amorphous form of InGaZnO₄, O atom (bonded to 1 In and 2 Ga; 2.76 Å from the defect) at interstitial H (charge -1; as H on metal; nearest metals Zn at 1.7 Å, In at 1.8 Å, Ga at 2.9 Å, Zn at 3.0 Å and In at 3.2 Å) | r2SCAN (remark: such values missed their lab check; a learned potential made the glass; usually not the lowest form at this charge; includes a lasting rearrangement of the glass) | nuclear quadrupole coupling constant C_Q of ¹⁷O: 3.94 MHz | EFG asymmetry parameter η: 0.77
amorphous In-Ga-Zn oxide (In:Ga:Zn = 2:2:1), O atom (bonded to 2 Ga and 2 Zn at 1.92 to 2.13 Å), defect-free, quenched sample 6 | LAK on r²SCAN geometries (remark: such values missed their lab check; a learned potential made the glass) | nuclear quadrupole coupling constant C_Q of ¹⁷O: -3.16 MHz
amorphous In-Ga oxide (In:Ga = 2:1), O atom (bonded to 1 In and 2 Ga; 1.53 Å from the defect) at an O vacancy holding one H (charge +1; as H on metal; the missing O was bonded to 1 In and 2 Ga; nearest metals Ga at 2.1 Å, Ga at 2.5 Å, In at 3.1 Å, Ga at 3.2 Å and Ga at 3.6 Å) | r2SCAN (remark: such values missed their lab check; a learned potential made the glass; the sign means little, as η is near 1) | nuclear quadrupole coupling constant C_Q of ¹⁷O: -5.00 MHz | EFG asymmetry parameter η: 0.94
amorphous phase of In-Ga-Zn-O with 1:3:6 cation stoichiometry, O atom (bonded to 1 In, 1 Ga and 1 Zn; 3.71 Å from the defect) at an O vacancy holding one H (charge -1; as H on metal; the missing O was bonded to 2 In, 1 Ga and 1 Zn; nearest metals In at 2.0 Å, Zn at 2.0 Å, Ga at 2.5 Å, In at 2.6 Å and Zn at 3.1 Å) | r2SCAN (remark: such values missed their lab check; a learned potential made the glass; the structure isn't a minimum in HSE06; metals trap two of the electrons, and in HSE06 such forms are almost never as stable as charge +1; includes a lasting rearrangement of the glass) | nuclear quadrupole coupling constant C_Q of ¹⁷O: 6.07 MHz | EFG asymmetry parameter η: 0.47
amorphous indium-gallium oxide (1:1 In:Ga), O atom (bonded to 1 In and 2 Ga; to 2 In and 2 Ga without the defect; 2.54 Å from the defect) at an O vacancy (charge +2; the missing O was bonded to 1 In and 3 Ga; nearest metals In at 2.0 Å, Ga at 2.3 Å, Ga at 2.5 Å, Ga at 2.6 Å and Ga at 2.9 Å) | r2SCAN (remark: such values missed their lab check; a learned potential made the glass) | nuclear quadrupole coupling constant C_Q of ¹⁷O: -3.83 MHz | EFG asymmetry parameter η: 0.75
amorphous In-Ga-Zn oxide (In:Ga:Zn = 1:3:2), O atom (bonded to 1 In, 1 Ga and 2 Zn at 1.94 to 2.19 Å) (the higher in coupling of 2 such), defect-free, quenched sample 3 | HSE06 on r²SCAN geometries (remark: such values missed their lab check; a learned potential made the glass) | nuclear quadrupole coupling constant C_Q of ¹⁷O: 2.93 MHz
amorphous indium-gallium oxide (3:1 In:Ga), O atom (bonded to 4 In; 3.23 Å from the defect) at interstitial H (charge +1; as a hydroxyl; nearest metals Ga at 2.4 Å, In at 2.5 Å, Ga at 2.5 Å, In at 2.6 Å and In at 3.3 Å) | HSE06 on r²SCAN geometries (remark: such values missed their lab check; a learned potential made the glass) | nuclear quadrupole coupling constant C_Q of ¹⁷O: 3.21 MHz
amorphous phase of In-Ga-Zn-O with 3:1:2 cation stoichiometry, O atom (bonded to 4 In; 2.90 Å from the defect) at an O vacancy holding one H (charge +1; as H on metal; the missing O was bonded to 3 In and 1 Zn; nearest metals Zn at 2.0 Å, In at 2.2 Å, In at 2.5 Å, In at 2.5 Å and In at 3.6 Å) | HSE06 on r²SCAN geometries (remark: such values missed their lab check; a learned potential made the glass) | nuclear quadrupole coupling constant C_Q of ¹⁷O: 3.11 MHz
amorphous phase of In-Ga-Zn-O with 2:1:1 cation stoichiometry, O atom (bonded to 2 In and 1 Ga; 2.85 Å from the defect) at an O vacancy holding one H (charge -1; as H on metal; the missing O was bonded to 3 In and 1 Ga; nearest metals In at 1.8 Å, In at 2.4 Å, Ga at 2.6 Å, In at 3.5 Å and In at 3.6 Å) | LAK on r²SCAN geometries (remark: such values missed their lab check; a learned potential made the glass; it may ionize in a larger cell; metals trap two of the electrons, and in HSE06 such forms are almost never as stable as charge +1; includes a lasting rearrangement of the glass) | nuclear quadrupole coupling constant C_Q of ¹⁷O: 4.52 MHz
amorphous phase of In-Ga-Zn-O with 4:1:1 cation stoichiometry, O atom (bonded to 3 In and 1 Ga; 3.98 Å from the defect) at interstitial H (charge +1; as a hydroxyl; nearest metals In at 2.7 Å, In at 2.8 Å, In at 2.9 Å, In at 3.0 Å and In at 3.1 Å) | HSE06 on r²SCAN geometries (remark: such values missed their lab check; a learned potential made the glass; includes a lasting rearrangement of the glass) | nuclear quadrupole coupling constant C_Q of ¹⁷O: -1.76 MHz
amorphous indium-zinc oxide (1:1 In:Zn), O atom (bonded to 4 In; 3.77 Å from the defect) at an O vacancy (charge +2; the missing O was bonded to 3 In and 1 Zn; nearest metals Zn at 2.1 Å, In at 2.4 Å, In at 2.6 Å, In at 2.7 Å and Zn at 2.8 Å) | r2SCAN (remark: such values missed their lab check; a learned potential made the glass) | nuclear quadrupole coupling constant C_Q of ¹⁷O: 1.97 MHz | EFG asymmetry parameter η: 0.64
amorphous In-Ga-Zn oxide (In:Ga:Zn = 1:1:2), O atom (bonded to 1 Ga and 2 Zn; 2.79 Å from the defect) at an O vacancy (charge 0; the missing O was bonded to 2 In and 2 Zn; nearest metals Zn at 1.7 Å, In at 1.7 Å, In at 2.3 Å, Zn at 3.0 Å and Ga at 3.5 Å) | HSE06 on r²SCAN geometries (remark: such values missed their lab check; a learned potential made the glass; the structure isn't a minimum in HSE06) | nuclear quadrupole coupling constant C_Q of ¹⁷O: 4.88 MHz
amorphous phase of In-Ga-Zn-O with 2:1:2 cation stoichiometry, O atom (bonded to 2 In and 1 Zn; 2.39 Å from the defect) at interstitial H (charge -1; as H on metal; nearest metals Zn at 1.7 Å, In at 1.8 Å, In at 2.4 Å, In at 3.1 Å and Zn at 3.6 Å) | r2SCAN (remark: such values missed their lab check; a learned potential made the glass; usually not the lowest form at this charge) | nuclear quadrupole coupling constant C_Q of ¹⁷O: 4.02 MHz | EFG asymmetry parameter η: 0.20
amorphous In-Zn oxide (In:Zn = 1:2), O atom (of a hydroxyl; neighbours Zn at 2.05 Å (which has 4 O), Zn at 2.23 Å (4 O), In at 2.29 Å (6 O), Zn at 2.44 Å (5 O); H at 0.972 Å; 0.97 Å from the defect) at interstitial H (charge +1; as a hydroxyl; nearest metals Zn at 2.4 Å, Zn at 2.6 Å, Zn at 2.6 Å, In at 2.7 Å and Zn at 2.8 Å) | HSE06 on r²SCAN geometries (remark: such values missed their lab check; a learned potential made the glass) | nuclear quadrupole coupling constant C_Q of ¹⁷O: -6.09 MHz | EFG asymmetry parameter η: 0.28
amorphous phase of In-Ga-Zn-O with 4:2:3 cation stoichiometry, O atom (bonded to 1 Ga and 2 Zn; to 1 Ga and 3 Zn without the defect; 3.26 Å from the defect) at an O vacancy (charge +2; the missing O was bonded to 1 In, 1 Ga and 2 Zn; nearest metals Zn at 2.3 Å, Zn at 2.3 Å, Ga at 2.9 Å, Ga at 3.2 Å and In at 3.7 Å) | HSE06 on r²SCAN geometries (remark: such values missed their lab check; a learned potential made the glass; includes a lasting rearrangement of the glass) | nuclear quadrupole coupling constant C_Q of ¹⁷O: 5.39 MHz
amorphous In-Ga-Zn oxide (In:Ga:Zn = 2:3:1), O atom (bonded to 2 Ga; to 2 Ga and 1 Zn without the defect; 2.67 Å from the defect) at interstitial H (charge -1; as H on metal; nearest metals Ga at 1.6 Å, Zn at 1.7 Å, Ga at 2.5 Å, Ga at 3.0 Å and In at 3.0 Å) | HSE06 on r²SCAN geometries (remark: such values missed their lab check; a learned potential made the glass; usually not the lowest form at this charge; includes a lasting rearrangement of the glass) | nuclear quadrupole coupling constant C_Q of ¹⁷O: 4.79 MHz
amorphous In-Ga-Zn oxide (In:Ga:Zn = 3:2:1), O atom (bonded to 1 In, 2 Ga and 1 Zn; 2.82 Å from the defect) at an O vacancy (charge 0; the missing O was bonded to 2 In, 1 Ga and 1 Zn; nearest metals Zn at 1.7 Å, Ga at 1.7 Å, In at 2.6 Å, In at 3.0 Å and In at 3.7 Å) | r2SCAN (remark: such values missed their lab check; a learned potential made the glass) | nuclear quadrupole coupling constant C_Q of ¹⁷O: 1.90 MHz | EFG asymmetry parameter η: 0.52